Simulation summary

At the transition-state theory on r2SCAN+rVV10 level, dicarbonyl(methylcyclopentadienyl)(nitrosyl)molybdenum adsorbed on a full inhibitor layer of (dimethylamino)trimethylsilane (bound by SiMe3(NMe2) + H* → SiC3H9* + C2H7N; 2.8 per nm²), less one molecule per cell, on amorphous SiO2 with 4.1 OH per nm² (1.45 nm² cell) (remark: not checked against measurements; one patch of a glass that a learned potential made; the slab has a lower form; with estimated vibrations) shows an activation energy for molecular desorption from the Arrhenius equation at 250 °C of 0.60 eV, a log10 of the pre-exponential factor for molecular desorption in s⁻¹ at 250 °C of 17.9, a log10 of the molecular desorption rate constant in s⁻¹ at 150 °C of 10.7, a log10 of the molecular desorption rate constant in s⁻¹ at 250 °C of 12.1 and a log10 of the molecular desorption rate constant in s⁻¹ at 350 °C of 13.0.

According to transition-state theory on optB88-vdW//r2SCAN+rVV10, H2O adsorbed on a full inhibitor layer of isopropanol (bound by iPrOH → C3H7O* + ½ H2; 4.0 per nm²) on bare W(110) (1.48 nm² cell) (remark: r2SCAN+rVV10 missed its lab check on layers' densities and losses; includes a rearrangement of the surface) has an activation energy for molecular desorption from the Arrhenius equation at 250 °C of 0.38 eV, a log10 of the molecular desorption rate constant in s⁻¹ at 150 °C of 11.8 and a log10 of the molecular desorption rate constant in s⁻¹ at 250 °C of 12.7.

At the transition-state theory on HSE06-D3(BJ)//r2SCAN+rVV10 level, HfCl4 adsorbed on a full inhibitor layer of dichlorodimethylsilane (bound by SiMe2Cl2 + H* → SiC2H6Cl* + HCl; 3.3 per nm²), less one molecule per cell, on a-HfO2 with an OH site density of 6.7 sites/nm² (1.19 nm² periodic slab model) (remark: not checked against measurements; one patch of a glass that a learned potential made; with estimated vibrations) shows an activation energy for molecular desorption from the Arrhenius equation at 250 °C of 1.29 eV, a log10 of the molecular desorption rate constant in s⁻¹ at 150 °C of 2.4, a log10 of the molecular desorption rate constant in s⁻¹ at 250 °C of 5.4 and a log10 of the molecular desorption rate constant in s⁻¹ at 350 °C of 7.4.

According to transition-state theory on optB88-vdW//r2SCAN+rVV10, MoOF4 adsorbed on a full inhibitor layer of acetic acid (bound by AcOH → C2H3O* + O* + ½ H2; 3.9 per nm²) on clean (110) facet of Mo (1.54 nm² periodic slab model) (remark: not checked against measurements; with estimated vibrations) has an activation energy for molecular desorption from the Arrhenius equation at 400 °C of 1.51 eV, a log10 of the molecular desorption rate constant in s⁻¹ at 250 °C of 2.6, a log10 of the molecular desorption rate constant in s⁻¹ at 400 °C of 5.9 and a log10 of the molecular desorption rate constant in s⁻¹ at 550 °C of 7.9.

According to transition-state theory on optB88-vdW//r2SCAN+rVV10, H2O adsorbed on a full inhibitor layer of (dimethylamino)trimethylsilane (bound by SiMe3(NMe2) + H* → SiC3H9* + C2H7N; 2.5 per nm²) on disordered RuO2 layer on Ru(0001), with 3.8 OH per nm² (a model of ruthenium's native oxide) (1.57 nm² periodic slab model) (remark: r2SCAN+rVV10 missed its lab check on layers' densities and losses; its electronic state is in doubt; one patch of a glass that a learned potential made) has an activation energy for molecular desorption from the Arrhenius equation at 250 °C of 0.70 eV, a log10 of the molecular desorption rate constant in s⁻¹ at 150 °C of 8.9, a log10 of the molecular desorption rate constant in s⁻¹ at 250 °C of 10.5, a log10 of the molecular desorption rate constant in s⁻¹ at 350 °C of 11.5 and a log10 of the molecular desorption rate constant in s⁻¹ at 450 °C of 12.3.

According to transition-state theory on optB88-vdW//r2SCAN+rVV10, bis(cyclopentadienyl)cobalt adsorbed on a full inhibitor layer of butanethiol (bound by BuSH → C4H9S* + ½ H2; 6.1 per nm²), less one molecule per cell, on bare Co(0001) (1.47 nm² cell) (remark: not checked against measurements; its electronic state is in doubt; with estimated vibrations) has an activation energy for molecular desorption from the Arrhenius equation at 250 °C of 0.57 eV, a log10 of the molecular desorption rate constant in s⁻¹ at 150 °C of 9.7, a log10 of the molecular desorption rate constant in s⁻¹ at 250 °C of 11.0 and a log10 of the molecular desorption rate constant in s⁻¹ at 350 °C of 11.9.

According to transition-state theory on rev-vdW-DF2//r2SCAN+rVV10, H2O adsorbed on a full inhibitor layer of aniline (bound by aniline → C6H6N* + H*; 4.5 per nm²) on clean (001) surface of C54-TiSi2 (1.57 nm² periodic slab model) (remark: r2SCAN+rVV10 missed its lab check on layers' densities and losses; the slab has a lower form) has an activation energy for molecular desorption from the Arrhenius equation at 250 °C of 0.64 eV, a log10 of the molecular desorption rate constant in s⁻¹ at 150 °C of 8.7, a log10 of the molecular desorption rate constant in s⁻¹ at 250 °C of 10.2, a log10 of the molecular desorption rate constant in s⁻¹ at 350 °C of 11.2 and a log10 of the molecular desorption rate constant in s⁻¹ at 450 °C of 11.8.

At the transition-state theory on r2SCAN+rVV10 level, Mo(CO)6 adsorbed on a full inhibitor layer of trimethoxy(phenyl)silane (bound by SiPh(OMe)3 + H* → SiC8H11O2* + CH4O; 1.8 per nm²), less one molecule per cell, on amorphous Al2O3 with 7.2 OH per nm² (1.11 nm² cell) (remark: not checked against measurements; one patch of a glass that a learned potential made; the slab has a lower form; with estimated vibrations) shows an activation energy for molecular desorption from the Arrhenius equation at 250 °C of 0.75 eV, a log10 of the pre-exponential factor for molecular desorption in s⁻¹ at 250 °C of 17.4, a log10 of the molecular desorption rate constant in s⁻¹ at 150 °C of 8.4, a log10 of the molecular desorption rate constant in s⁻¹ at 250 °C of 10.1 and a log10 of the molecular desorption rate constant in s⁻¹ at 350 °C of 11.3.

At the transition-state theory on rev-vdW-DF2//r2SCAN+rVV10 level, RuO4 adsorbed on bare Cu(110) (1.08 nm² cell) (remark: this method missed its lab check on desorption) shows an activation energy for molecular desorption from the Arrhenius equation at 250 °C of 3.29 eV, a log10 of the molecular desorption rate constant in s⁻¹ at 150 °C of -21.9, a log10 of the molecular desorption rate constant in s⁻¹ at 250 °C of -14.4, a log10 of the molecular desorption rate constant in s⁻¹ at 350 °C of -9.3 and a log10 of the molecular desorption rate constant in s⁻¹ at 450 °C of -5.7.

At the transition-state theory on optB88-vdW//r2SCAN+rVV10 level, H2O adsorbed on a full inhibitor layer of butyltrihydroxysilane (bound by Si(nBu)(OH)3 + NH2* → SiC4H11O3* + NH3; 3.4 per nm²) on amorphous Si3N4 with 4.3×10¹⁴ cm⁻² NH2 and 4.3×10¹⁴ cm⁻² NH (1.16 nm² periodic slab model) (remark: r2SCAN+rVV10 missed its lab check on layers' densities and losses; one patch of a glass that a learned potential made; the slab has a lower form) shows an activation energy for molecular desorption from the Arrhenius equation at 250 °C of 0.46 eV, a log10 of the molecular desorption rate constant in s⁻¹ at 150 °C of 11.0, a log10 of the molecular desorption rate constant in s⁻¹ at 250 °C of 12.1 and a log10 of the molecular desorption rate constant in s⁻¹ at 350 °C of 12.8.

According to transition-state theory on rev-vdW-DF2//r2SCAN+rVV10, H2O adsorbed on a full inhibitor layer of butylphosphonic acid (bound by BuPO3H2 + OH* → PC4H10O3* + H2O; 1.4 per nm²) on amorphous WO3 slab with a surface OH density of 4.1 per nm², modeling the native oxide on tungsten (1.46 nm² periodic slab model) (remark: r2SCAN+rVV10 missed its lab check on layers' densities and losses; one patch of a glass that a learned potential made) has an activation energy for molecular desorption from the Arrhenius equation at 250 °C of 0.50 eV, a log10 of the molecular desorption rate constant in s⁻¹ at 150 °C of 10.5, a log10 of the molecular desorption rate constant in s⁻¹ at 250 °C of 11.6, a log10 of the molecular desorption rate constant in s⁻¹ at 350 °C of 12.4 and a log10 of the molecular desorption rate constant in s⁻¹ at 450 °C of 12.9.

At the transition-state theory on HSE06-D3(BJ)//r2SCAN+rVV10 level, MoCl5 adsorbed on Si0.5Ge0.5(100), with OH on each dimer's Si and H on its Ge, on alternate sides of the row (1.22 nm² cell) (remark: not checked against measurements; its electronic state is in doubt; one random arrangement of the alloy) shows an activation energy for molecular desorption from the Arrhenius equation at 250 °C of 1.67 eV, a log10 of the molecular desorption rate constant in s⁻¹ at 150 °C of -2.6, a log10 of the molecular desorption rate constant in s⁻¹ at 250 °C of 1.2, a log10 of the molecular desorption rate constant in s⁻¹ at 350 °C of 3.8 and a log10 of the molecular desorption rate constant in s⁻¹ at 450 °C of 5.6.

According to transition-state theory on optB88-vdW//r2SCAN+rVV10, MoCl5 adsorbed on a full inhibitor layer of ethanethiol (bound by EtSH → C2H5S* + ½ H2; 5.0 per nm²), less one molecule per cell, on clean TiN(100) (1.78 nm² periodic slab model) (remark: not checked against measurements; with estimated vibrations) has an activation energy for molecular desorption from the Arrhenius equation at 400 °C of 3.23 eV, a log10 of the molecular desorption rate constant in s⁻¹ at 250 °C of -11.9, a log10 of the molecular desorption rate constant in s⁻¹ at 400 °C of -4.9 and a log10 of the molecular desorption rate constant in s⁻¹ at 550 °C of -0.5.

According to transition-state theory on r2SCAN+rVV10, tricarbonyl(2,3-dimethylbutadiene)ruthenium adsorbed on hydroxylated (0001) surface of hexagonal La2O3 with 10.0 OH groups per nm² (1.20 nm² periodic slab model) (remark: not checked against measurements; the slab has a lower form; the surface has many forms, and lower ones may exist) has an activation energy for molecular desorption from the Arrhenius equation at 250 °C of 0.74 eV, a log10 of the pre-exponential factor for molecular desorption in s⁻¹ at 250 °C of 18.0, a log10 of the molecular desorption rate constant in s⁻¹ at 150 °C of 9.2, a log10 of the molecular desorption rate constant in s⁻¹ at 250 °C of 10.9, a log10 of the molecular desorption rate constant in s⁻¹ at 350 °C of 12.0 and a log10 of the molecular desorption rate constant in s⁻¹ at 450 °C of 12.8.

According to transition-state theory on optB88-vdW//r2SCAN+rVV10, bis(cyclopentadienyl)cobalt adsorbed on a full inhibitor layer of acetylacetone (enol) (bound by Hacac → C5H7O2* + ½ H2; 2.5 per nm²) on clean (0001) facet of Ru (1.57 nm² periodic slab model) (remark: not checked against measurements; with estimated vibrations) has an activation energy for molecular desorption from the Arrhenius equation at 250 °C of 1.00 eV, a log10 of the molecular desorption rate constant in s⁻¹ at 150 °C of 4.6, a log10 of the molecular desorption rate constant in s⁻¹ at 250 °C of 6.9 and a log10 of the molecular desorption rate constant in s⁻¹ at 350 °C of 8.4.

According to transition-state theory on HSE06-D3(BJ)//r2SCAN+rVV10, HfCl4 adsorbed on a full inhibitor layer of bis(dimethylamino)dimethylsilane (bound by SiMe2(NMe2)2 + H* → SiC4H12N* + C2H7N; 1.4 per nm²), less one molecule per cell, on Cu2O(100) with 5.6×10¹⁴ cm⁻² bridging OH (copper native oxide model) (1.43 nm² periodic slab model) (remark: not checked against measurements; with estimated vibrations) has an activation energy for molecular desorption from the Arrhenius equation at 250 °C of 1.96 eV, a log10 of the molecular desorption rate constant in s⁻¹ at 150 °C of -6.3, a log10 of the molecular desorption rate constant in s⁻¹ at 250 °C of -1.8 and a log10 of the molecular desorption rate constant in s⁻¹ at 350 °C of 1.2.

At the transition-state theory on HSE06-D3(BJ)//r2SCAN+rVV10 level, MoCl5 adsorbed on a full inhibitor layer of butanethiol (bound by BuSH + OH* → C4H9S* + H2O; 3.1 per nm²), less one molecule per cell, on a-Ta2O5 with an OH site density of 4.7 sites/nm² (1.27 nm² periodic slab model) (remark: not checked against measurements; one patch of a glass that a learned potential made; the slab has a lower form; with estimated vibrations) shows an activation energy for molecular desorption from the Arrhenius equation at 400 °C of 1.47 eV, a log10 of the molecular desorption rate constant in s⁻¹ at 250 °C of 3.1, a log10 of the molecular desorption rate constant in s⁻¹ at 400 °C of 6.3 and a log10 of the molecular desorption rate constant in s⁻¹ at 550 °C of 8.3.

At the transition-state theory on rev-vdW-DF2//r2SCAN+rVV10 level, HfCl4 adsorbed on a full inhibitor layer of (dimethylamino)trimethylsilane (bound by SiMe3(NMe2) → SiC5H14N* + ½ H2; 1.9 per nm²), less one molecule per cell, on distorted bare cubic TaN(100) surface (1.54 nm² periodic slab model) (remark: not checked against measurements; its electronic state is in doubt; the ideal slab's distortion is peculiar to this cell; with estimated vibrations) shows an activation energy for molecular desorption from the Arrhenius equation at 250 °C of 2.63 eV, a log10 of the molecular desorption rate constant in s⁻¹ at 150 °C of -13.4, a log10 of the molecular desorption rate constant in s⁻¹ at 250 °C of -7.4 and a log10 of the molecular desorption rate constant in s⁻¹ at 350 °C of -3.3.

At the transition-state theory on rev-vdW-DF2//r2SCAN+rVV10 level, MoO2Cl2 adsorbed on a full inhibitor layer of aniline (bound by aniline → C6H6N* + ½ H2; 3.4 per nm²), less one molecule per cell, on bare WC(0001), ending in W (0.88 nm² cell) (remark: not checked against measurements; the layer has a lower form; with estimated vibrations) shows an activation energy for molecular desorption from the Arrhenius equation at 400 °C of 4.24 eV, a log10 of the molecular desorption rate constant in s⁻¹ at 250 °C of -22.5, a log10 of the molecular desorption rate constant in s⁻¹ at 400 °C of -13.3 and a log10 of the molecular desorption rate constant in s⁻¹ at 550 °C of -7.6.

According to transition-state theory on rev-vdW-DF2//r2SCAN+rVV10, MoO2Cl2 adsorbed on a full inhibitor layer of butanethiol (bound by BuSH + OH* → C4H9S* + H2O; 3.0 per nm²) on hydroxylated m-ZrO2(-111) with 4.5 bridging OH/nm² (1.33 nm² periodic slab model) (remark: not checked against measurements; with estimated vibrations) has an activation energy for molecular desorption from the Arrhenius equation at 400 °C of 1.77 eV, a log10 of the molecular desorption rate constant in s⁻¹ at 250 °C of 1.6, a log10 of the molecular desorption rate constant in s⁻¹ at 400 °C of 5.4 and a log10 of the molecular desorption rate constant in s⁻¹ at 550 °C of 7.8.

At the transition-state theory on optB88-vdW//r2SCAN+rVV10 level, tetrakis(dimethylamido)hafnium adsorbed on a full inhibitor layer of (dimethylamino)trimethylsilane (bound by SiMe3(NMe2) + H* → SiC3H9* + C2H7N; 3.4 per nm²), less one molecule per cell, on (OH + H)/Si(100)-(2×1) (1 OH and 1 H per dimer, all OH on the same side of the row) (1.18 nm² periodic slab model) (remark: not checked against measurements; with estimated vibrations) shows an activation energy for molecular desorption from the Arrhenius equation at 250 °C of 1.03 eV, a log10 of the molecular desorption rate constant in s⁻¹ at 150 °C of 6.8, a log10 of the molecular desorption rate constant in s⁻¹ at 250 °C of 9.2 and a log10 of the molecular desorption rate constant in s⁻¹ at 350 °C of 10.8.

At the transition-state theory on r2SCAN+rVV10 level, HfCl4 adsorbed on GaN(0001) with 75% of the surface Ga atoms bearing OH and 25% bearing H2O (1.05 nm² periodic slab model) (remark: not checked against measurements; includes a surface proton's move; the polar slab has an unscreened field; the slab has a lower form) shows an activation energy for molecular desorption from the Arrhenius equation at 250 °C of 2.02 eV, a log10 of the pre-exponential factor for molecular desorption in s⁻¹ at 250 °C of 18.9, a log10 of the molecular desorption rate constant in s⁻¹ at 150 °C of -5.2, a log10 of the molecular desorption rate constant in s⁻¹ at 250 °C of -0.6, a log10 of the molecular desorption rate constant in s⁻¹ at 350 °C of 2.5 and a log10 of the molecular desorption rate constant in s⁻¹ at 450 °C of 4.7.